| formula | symmetry | system | functional | remark | result |
|---|---|---|---|---|---|
| WSeTe | P63mc | - | rev-vdW-DF2 | - | formation energy -0.28 eV/atom |
| WBO$_{4}$ | I$\bar{4}$ | - | r2SCAN+rVV10 | - | formation energy -2.04 eV/atom |
| Sn5STe4 | R-3m | - | PBEsol | - | volume 29.4 Å³/atom |
| HfSiC2 | P63mc | - | B3LYP | - | calculated smallest direct gap 2.333 eV |
| As$_{2}$S$_{2}$Se | R$\bar{3}$m | biaxially strained by +1.5% in the (0001) plane | rev-vdW-DF2 | - | electron effective mass 0.16 m_e |
| Tl$_{4}$MnSnF$_{12}$ | R$\bar{3}$m | at 4 GPa | PBEsol | - | magnetic moment 0.17 μB/atom |
| ZrTi$_{3}$Co$_{2}$Ni$_{2}$Ge$_{4}$ | Pm | at 6 GPa | r2SCAN+rVV10 | - | calculated band gap 0.00 eV |
| Ti4CdAu | Pmmn | - | HISS | doubtful: it relaxed to a cell whose proportions differ from the given one's by over 8% | volume 17.3 Å³/atom |